First-principles data

1. the bcc Mo(110) / Y-terminated CrB-type YSi(010) junction, listed from the bottom up, matched at 14:6 surface cells, strained by up to 1.2%, each crystal's close-packed rows turned from the last one's by 6°: LAK + Landauer transport (remark: the same calculation in r2SCAN missed its lab check on sharp joins of pure metals; an idealized interface) specific resistance 3.82 fΩ m², mean electron reflection probability for incidence from the lower Mo 85.1 %, mean electron reflection probability for incidence from the upper YSi 40.9 %, specific Landauer conductance (per unit area) 0.1649 ×10¹⁵ S/m²